Simulation summary

| formula | space group | system | method | result |
|---|---|---|---|---|
| (001) rock-salt indium(III) arsenide surface | #225 | thickness t = 8.5 Å | PW91 | average DOS within approximately ±0.2 eV of the Fermi level 0.678 states/eV per atom |
| Nb4C3 | R-3m | (11-20) surface, 4.7 Å film | r²SCAN | average DOS within approximately ±0.2 eV of the Fermi level 0.657 states/eV per atom |
| Fe2CoNi | #123 | - | PW91 | average DOS within approximately ±0.2 eV of the Fermi level 1.179 states/eV per atom; mean carrier speed at the Fermi energy 2.412 10⁵ m/s; spin polarization P close to the Fermi level -76.21 %; largest local magnetic moment (spin contribution) 2.704 μB |
| MnP-type rhodium monogermanide | - | - | r²SCAN | average DOS within approximately ±0.2 eV of the Fermi level 0.418 states/eV per atom |